Calculated properties

Q: What does HSE06+D3 give for monoclinic C10H6In2F4N4 [C2/m, no. 12]?
A: The volume per atom is 12.9 Å³/atom.

Task: estimate the r²SCAN result for rhombohedral Mg2LuSbO6 [R3, no. 146] (lattice fixed to that of Mg2ScSbO6).
Answer: calculated band gap 4.25 eV